Simulation summary

compound; symmetry; system; method; remark; hole mass (harmonic mean over directions) [m_e]
C9H9NO2; #2; +2.4% biaxial (001) strain at constant perpendicular cell length; rVV10; doubtful; 8.381
C6N6O3; #4; 6 GPa; HISS; doubtful; 2.621
bromoform (CHBr3); #173; 2 GPa; r²SCAN; doubtful; 2.805
indium aluminum arsenide InAlAs2; #156; -; GGA-PBEsol; -; 0.119